Calculated properties

Within DFT-PBEsol, Y diffusion along the (10-12)[1-210] symmetric tilt grain boundary in hcp Ru (remark: the same calculation in r2SCAN missed its lab check) is found to have a segregation energy referenced to the solute's lowest-energy site in bulk Ru (negative values favor segregation) of -1.52 eV.